First-principles data

## In2 Pd3 Zn1 (P4/mmm), constrained to the Mg2Pd3Zn lattice
DFT-PBEsol results
electrical resistivity at 300 K: 8.6 μΩ cm

## Y2CuGa (Fm-3m)
DFT-r2SCAN results
mean atomic volume: 22.0 Å^3/atom

## Ba3 Ca1 Te4 (Cmmm)
DFT-HSE06 results
calculated bandgap: 2.27 eV

## Au2 Hg1 S1 Se3 Si1 (Cm)
PBEsol+D3(BJ) results
remark: doubtful: it includes the strain energy of another functional's geometry
ΔHf: -0.05 eV per atom

## Ga2 In1 Lu1 N4 (P3m1)
DFT-HSE06 results
calculated minimum direct band gap: 1.956 eV
mh* (harmonic average over directions): 0.714 m₀

## Nb1 Ru2 Ti1 (Fm-3m)
DFT-PBEsol results
density: 9.604 g/cm3
average nearest-neighbor distance: 2.680 Å
length of lattice vector a: 6.190 Å
mean Ti-site bond distance (CN = 8): 2.680 Å

## In1 P1 Pt5 (P4/mmm)
DFT-r2SCAN results
mean atomic volume: 15.8 Å^3/atom

## Al5 As2 P3 (R3m)
DFT-PBEsol results
mean atomic volume: 21.4 Å^3/atom